Calculated properties

Ga2NP [P3m1], +2.4% biaxial strain in the (10-10) plane by PBEsol => lattice constant c 5.982 Å, density 4.786 g/cm³, mean distance to the nearest neighbour 2.075 Å, shortest distance from Ga to its first shell of neighbours 1.978 Å, longest distance from Ga to its first shell of neighbours 2.409 Å, strain normal to the (10-10) plane -1.702 %
In4GeS3 [I4/mmm], +1% uniaxial strain along [100] by r2SCAN+rVV10 => density of states within about 0.2 eV of the Fermi level 0.249 states/eV per atom
Sr2ZnAsBi [P2_1/m] by PET-OMAD-S+D3(BJ) (machine-learned potential) => lowest optical phonon at the zone centre (negative if imaginary) 33.22 cm⁻¹, mean lattice thermal conductivity at 300 K 1.460 W/(m K), mean lattice thermal conductivity at 300 K with a single isotope of each element 1.464 W/(m K)
In3NSb2 [P3m1] by HSE06 => volume 28 Å³ per atom
Sr4LaZn [P4/mmm] by r2SCAN => lattice constant a 3.938 Å, lattice constant c 16.73 Å, density 3.550 g/cm³, mean distance to the nearest neighbour 3.650 Å, mean distance from La to its 12 nearest neighbours 4.048 Å
2H-zinc sulphide, +6.75% shear strain between [1-100] and [0001] by HSE06 => lowest optical phonon at the zone centre (negative if imaginary) 72.47 cm⁻¹
Heusler ScAg2In by PET-OMAD-S (machine-learned potential) => formation energy -0.4 eV per atom
BaAl2Se2Te2 [Cccm], -1% uniaxial strain along [100] by r2SCAN+D4+SOC => energy relative to the unstrained cell 0.657 meV/atom, uniaxial stress, positive in tension -0.651 GPa